Computed values

- bare Cu(111), N atom (in a molecule with no bond to the surface; bonded to H and 2 C) of intact adsorbed pyrrole, coverage 1.14 per nm²: RPBE ΔSCF on r2SCAN+rVV10 geometries (remark: its lab check passed, but had no case like this; a charge-transfer final state, so the main line may lie higher) core-level N 1s binding energy (from the Fermi level, calibrated to one measured line) 400.44 eV